{"formula": "orthorhombic BaPd2Zn", "sg": "No. 59", "xc": "DFT-PBEsol", "remark": "without LO-TO splitting", "maximum zone-center phonon frequency (no LO-TO splitting) [cm^-1]": 228}
{"formula": "trigonal Cl6CuNiTl2", "sg": "No. 164", "xc": "PET-OMat-S (machine-learned potential)", "lowest Γ-point phonon frequency excluding acoustic modes (imaginary reported as negative) [cm^-1]": -131.3}
{"formula": "coesite (silica)", "sg": "No. 15", "case": "-1.6% uniaxial strain along [001]", "observed": "SiO2 (amorphous): electron mass = 0.5 m_e (film, tunnelling effective mass, thermally grown thin oxide, Fowler-Nordheim tunnelling)", "xc": "DFT-PBEsol", "conduction-band effective mass [m_e]": 0.47}
{"formula": "Ba5Bi2O2", "sg": "P4/mmm", "xc": "DFT-r2SCAN", "lattice parameter a [Å]": 5.391, "lattice constant c [Å]": 10.66, "crystal density [g/cm³]": 6.091, "average nearest-neighbor distance [Å]": 2.888}
{"formula": "monoclinic Ba2Li4S5SeSn2Te2", "sg": "No. 8", "xc": "DFT-HSE06", "calculated minimum direct band gap [eV]": 2.601}
{"formula": "cubic Ba2O6TaZr", "sg": "No. 225", "xc": "SevenNet-l3i5 (machine-learned potential)", "V/N [Å³/atom]": 15}
{"formula": "monoclinic In4S4Se", "sg": "No. 12", "xc": "PET-MAD-S 1.6 (machine-learned potential)", "B0 [GPa]": 52}
{"formula": "UAuSb2", "sg": "P4/nmm", "case": "+3% biaxial strain in the (001) plane, other dimensions held", "xc": "DFT-PBEsol", "remark": "doubtful: the result may have an error that comes from the set-up or the analysis", "largest local spin magnetic moment μ_spin [μ_B]": 2.275}
{"formula": "orthorhombic dimolybdenum carbide", "sg": "No. 62", "observed": "Mo2C (phase not stated): formation enthalpy = -10.9 kcal/mol (298 K)", "xc": "optB86b-vdW", "remark": "doubtful: it includes the strain energy of another functional's geometry", "ΔEf [eV atom⁻¹]": -0.2}
{"formula": "cubic Ca4Ga6O12S", "sg": "No. 217", "xc": "DD-r2SCANH", "calculated minimum direct band gap [eV]": 5.650, "median optical transition energy [eV]": 11.92}
{"formula": "orthorhombic Au4CoGa", "sg": "No. 65", "xc": "DFT-PBEsol", "B0 [GPa]": 162}
{"formula": "LuNi2 Laves phase", "sg": "No. 227", "xc": "DFT-PBEsol", "remark": "without LO-TO splitting", "maximum zone-center phonon frequency (no LO-TO splitting) [cm^-1]": 297}
{"formula": "monoclinic CaCd4O8Sr3", "sg": "No. 6", "case": "on the lattice of Sr3CaZn4O8", "xc": "DFT-r2SCAN", "average nearest-neighbor distance [Å]": 2.252, "⟨dNN⟩ (Cd site, 4-fold coordination) [Å]": 2.199}
{"formula": "orthorhombic Al6Mn", "case": "+2.4% shear strain between [001] and [100]", "xc": "DFT-PBEsol", "DOS within ~0.4 eV of EF [states/eV per atom]": 0.345, "elastic strain energy [meV/atom]": 1.533, "shear component of the stress tensor [GPa]": 1.370}
{"formula": "cubic O6RuSr2Zr", "sg": "No. 225", "xc": "DFT-r2SCAN", "crystal density [g/cm³]": 5.877, "average nearest-neighbor distance [Å]": 2.155, "lattice parameter a [Å]": 8.061, "⟨dNN⟩ (Ru site, 6-fold coordination) [Å]": 1.970}
{"formula": "trigonal Ag2GaInO4", "sg": "No. 164", "xc": "DFT-PBEsol", "ΔEf [eV atom⁻¹]": -1.2}